[r2SCAN+rVV10] shorted parallel-plate capacitor made of (0001)-oriented WZ ZnO and (111)-oriented, nitrogen-terminated NbN electrodes, 8 cation planes thick, rock-salt NbN strained to fit the film, abrupt single-domain model, planes counted from the interface that the polarization points away from (remark: not checked against measurements; an electrode reconstructed): mean QTAIM charge of the cations in cation plane 1 = 1.26 e, mean QTAIM charge of the cations in cation plane 2 = 1.26 e, mean QTAIM charge of the cations in cation plane 3 = 1.27 e, mean QTAIM charge of the cations in cation plane 4 = 1.27 e, mean QTAIM charge of the cations in cation plane 5 = 1.27 e, mean QTAIM charge of the cations in cation plane 6 = 1.27 e
[optB88-vdW//rev-vdW-DF2] atomic C coadsorbed with 3.0 preadsorbed I atoms per nm² on Rh(111), 1.01 nm² cell (remark: the same calculation in rev-vdW-DF2 missed its lab check on clean surfaces): E_f (vs. CH4(g), H2(g)) = 1.55 eV, change in adsorbate binding energy from the clean surface (positive = weakened, negative = strengthened) = 0.09 eV
[B2GP-PLYP-D3(BJ)//ωB97X-D3(BJ)] the gas-phase dissociative electron attachment e⁻ + acac → CH3C(O)CHCO⁻ + CH3, parent molecule: the neutral radical of the acetylacetonato ligand (remark: not checked against measurements): thermodynamic threshold (T = 0 K) = 0.34 eV
[r2SCAN + spin-orbit coupling + a Boltzmann size-effect model] AuAl (P21/m), averaged over orientations, single crystal with fully diffuse surfaces (remark: not checked against measurements; its bulk resistivity comes from a calculation that missed its lab check): 295 K resistivity of a square nanowire, 5 nm × 5 nm cross-section = 48.0 micro-ohm cm, 295 K resistivity of a square nanowire, 10 nm × 10 nm cross-section = 31.6 micro-ohm cm, 295 K resistivity of a square nanowire, 20 nm × 20 nm cross-section = 23.3 micro-ohm cm, 295 K resistivity of a square nanowire, 50 nm × 50 nm cross-section = 18.5 micro-ohm cm